Calculated properties

InGaZnO4 (P2/m), Tc on Ga's site, Ga and Zn ordered in rows, charge +3, spin 1/2, about Cs symmetry, nucleus: O with 1 Tc at 1.78 Å and 2 Zn at 2.12 Å, 1.78 Å from the atom with the most spin | PBEsol on HSE06 geometries | isotropic ¹⁷O hyperfine constant A_iso -4.75 MHz | A_dip(¹⁷O) (A∥ = A_iso + 2A_dip) -23.2 MHz | ¹⁷O quadrupolar coupling constant CQ 5.45 MHz | Voronoi spin population of the atom 0.139 electrons
surface species AlH2(pentane-2,4-dionato) on aluminum/scandium-terminated Al3Sc(111), acac: acetylacetonate | r2SCAN+rVV10//rev-vdW-DF2 (remark: the same calculation in rev-vdW-DF2 missed its lab check) | adsorption energy E_ads (negative = bound) -1.88 eV | formation energy w.r.t. Al(s) + CH4(g) + H2O(g) + H2(g) 3.04 eV
reaction WBr* + H* → W* + HBr* on Si-terminated tetragonal WSi2(112) | optB88-vdW//rev-vdW-DF2 (remark: the same calculation in rev-vdW-DF2 missed its lab check; no saddle was found on the path; the top lies below the separated reactants or products) | barrier along the proposed path, relative to the separately adsorbed reactants 2.88 eV
amorphous SiO2 film surface with an areal OH density of 4.1/nm², MoCl5 adsorbed on a full inhibitor layer of butylphosphonic acid (bound by BuPO3H2 + OH* → PC4H10O3* + H2O; 3.4 per nm²), A = 1.45 nm² per cell | transition-state theory on r2SCAN+rVV10 (remark: not checked against measurements; one patch of a glass that a learned potential made; the slab has a lower form; with estimated vibrations) | Arrhenius activation energy Ea,des for desorption of the intact molecule, T = 400 °C 0.55 eV | log10(ν_des / s⁻¹) for desorption of the intact molecule at 400 °C 16.5 | log10 of the rate constant for non-dissociative desorption in s⁻¹ at 250 °C 11.3 | log10 of the rate constant for non-dissociative desorption in s⁻¹ at 400 °C 12.5 | log10 of the rate constant for non-dissociative desorption in s⁻¹ at 550 °C 13.2
amorphous In-Ga-Zn oxide (In:Ga:Zn = 4:2:3), O atom (bonded to 1 In and 3 Zn; 3.74 Å from the defect) at an O vacancy holding one H (charge -1; as H on metal; the missing O was bonded to 1 In, 1 Ga and 2 Zn; nearest metals Zn at 1.6 Å, In at 2.0 Å, In at 2.2 Å, Zn at 2.3 Å and Ga at 3.0 Å) | LAK on r2SCAN geometries (remark: such values missed their lab check; a learned potential made the glass; it may ionize in a larger cell; metals trap two of the electrons, and in HSE06 such forms are almost never as stable as charge +1) | C_Q (e²qQ/h) of ¹⁷O -3.13 MHz
gas-phase reaction SiCl(CH3)3 + SiH3N(CH3)2 → SiCl(CH3)2(N(CH3)2) + SiH3CH3 | ωB97X-D3(BJ) | ΔSr(T = 298 K, P = 1 bar) -10.9 J/(mol K) | zero-point vibrational energy contribution to the heat of reaction 0.5 kJ mol⁻¹
reaction MoCp2Cl* → MoCpCl* + (Cp)* on Mo(110) | RPBE//rev-vdW-DF2 (remark: this method puts whole depositions too far uphill) | reaction energy at infinite separation of the adsorbed species -0.71 eV
Mo_4 on clean RuAl(110), lowest-energy structure found, unreacted with the surface | r2SCAN+rVV10 (remark: this method missed its lab check; the program warned about an electronic state; the slab's magnetism may be an artefact) | cluster binding energy per atom vs. separated adatoms on the surface (positive = bound) 0.32 eV | adatom detachment energy (one atom, final state an isolated adatom) 0.61 eV | energy per metal atom referenced to the bulk phase of the metal 1.15 eV | Eb = (E_slab + n E_atom − E_cluster/slab)/n 4.84 eV | reaction energy for dissociation into adsorbed fragments of 2 and 2 atoms 1.02 eV
the gas-phase reaction cyclo[CH(SiH3)CHCHCHCH] → cyclo[C(SiH2)CHCHCHCH] + H2 | transition-state theory on r2SCAN-D4//PBE0-D3(BJ) with Lindemann falloff (remark: the same calculation in ωB97M-V missed its lab check on main-group rates) | lg(k/s⁻¹) at 300 °C in 100 Pa of N2 -12.5
clean TiN(100), reaction [C2H5O]* + Ru(PhEt)(Et-chd) → [C2H5O]Ru(PhEt)* + Et-chd (Ru(PhEt)(Et-chd) = (1-ethyl-1,4-cyclohexadiene)(ethylbenzene)ruthenium) at a full inhibitor layer of ethanol (bound by EtOH → C2H5O* + ½ H2; 6.7 per nm²), less one molecule per cell,, surface cell area 1.78 nm², p = 10 Pa | transition-state theory on optB88-vdW//r2SCAN+rVV10 (remark: not checked against measurements; from a constrained structure, not a true saddle; its electronic state is in doubt; with estimated vibrations) | Arrhenius activation energy of the reaction from the adsorbed state at 250 °C 4.07 eV | log10 of the rate constant from the adsorbed state in s⁻¹ at 250 °C -25.3
am-HfO2 with a surface OH concentration of 6.7 per nm², C atom (bonded to H, 2 C and Zr; one of 5 alike) of intact adsorbed ZrCp(NMe2)3, adsorbate coverage of 0.84 per nm² | PBEsol ΔSCF on r2SCAN+rVV10 geometries (remark: its lab check passed, but had no case like this; one small patch, and a learned potential made the glass; a bond of the surface opens) | C 1s XPS peak position on a binding-energy scale zeroed at the adsorbate-free surface's vacuum level and calibrated with one measured line 289.36 eV
addition of H⁺ and Cl⁻ to neutral [VO2Cl(H2O)3] in water to form [VOCl2(OH)(H2O)2] with elimination of H2O | ωB97M-V/SMD//B3LYP-D4 with 12 explicit outer waters plus a DLPNO-CCSD(T) correction found without them (remark: not checked against measurements, and ωB97M-V/SMD's mean absolute error on binding constants is 1.8 log units; a species may have a lower form) | log K at 25 °C -5.2